[vdW-DF-cx] HfTe4V (space group P2/m, No. 10), atomically thin sheet, 1-layer: work function Φ = 4.88 eV
[revPBE] NTa, (11-20) thin film, thickness ≈ 7 Å, W substituted for the outermost Ta: work function Φ = 4.62 eV
[r2SCAN+rVV10] C3NbTaTi (110) surface (space group I4mm, No. 107), 6.7 Å thick film: work function Φ = 3.60 eV
[HSEsol] Ge2Th, (001) thin film, thickness ≈ 10 Å, Zr substituted for the outermost Th: work function Φ = 4.30 eV
[WC] HNi, (001) thin film, approximately 11 Å thick: work function Φ = 4.93 eV
[DFT-PBEsol] NiRu (110) surface (space group P4/mmm, No. 123), 10.9 Å thick film: work function Φ = 5.00 eV
[DFT-PBE] N5Nb3V2 (010) surface (space group Amm2, No. 38), 21.4 Å thick film: work function Φ = 3.89 eV
[DFT-HSE06] PTa (110) surface (space group I41md, No. 109), 4.7 Å thick film (remark: doubtful): work function Φ = 4.59 eV
[DFT-PBE] C2WZr (11-20) surface (space group P-6m2, No. 187), 6.1 Å thick film: work function Φ = 3.46 eV
[DFT-PBEsol] CN2Ti3 (10-10) surface (space group P-3m1, No. 164), 10.4 Å thick film: work function Φ = 3.86 eV
[DFT-r2SCAN] Ag2LaMg, (110) thin film, thickness t ≈ 10 Å (ordered-cell indices), Y substitution at the outermost La sites: work function Φ = 3.21 eV
[DFT-PBEsol] ReSTe (001) surface (space group F-43m, No. 216), 15.0 Å thick film: work function Φ = 4.76 eV
[DFT-PBEsol] CoMoNiSi3 (11-20) surface (space group R3m, No. 160), 5.7 Å thick film: work function Φ = 4.62 eV
[DFT-r2SCAN] GeNi2Si (001) surface (space group P21/m, No. 11), 5.7 Å thick film: work function Φ = 4.49 eV
[revPBE+D3(BJ)] Al2SSe, neutral aluminum-site vacancy (next to 1 Al and 3 S) in a sheet, calculated in a cell of 36 atoms (remark: doubtful): work function Φ = 5.41 eV
[DFT-PBE] NiAs-type IrSn (10-10) surface (space group P63/mmc, No. 194), 13.8 Å thick film: work function Φ = 4.39 eV